PBEsol gives hexagonal YZnGe in P6$_3$/mmc (DFT-r2SCAN optimised crystal structure) a ballistic conductance per area (across the (0001) plane) of 0.150 ×10¹⁵ S/m², a ballistic conductance per area (across the (10-10) plane) of 0.237 ×10¹⁵ S/m², a ballistic conductance per area (across the (11-20) plane) of 0.236 ×10¹⁵ S/m² and a ballistic conductance per area (across the (10-11) plane) of 0.236 ×10¹⁵ S/m².